The reaction Cl(g) + H* → HCl(g) (abstraction by a radical) at a surface Si atom on H-covered 3C-SiC(001) 2×1 surface (1.52 nm² supercell) was studied in RPBE//r2SCAN+rVV10 (remark: not checked against measurements; an electron probably moves on adsorption; the surface has already gained unpaired spins), where its E_ads of the unreacted molecule (negative = bound) equals -0.85 eV.